With HSE06, we obtain for a regular Ge-Ge bond near the interface of nitrided GeO2 on Ge(001) (0.1 Å into the amorphous GeO2 from interface 2, at a site bonded to 3 Ge + 1 O) (remark: one site in one model; shallow levels aren't counted) a stable charge state throughout the Ge band gap of 0.00 e.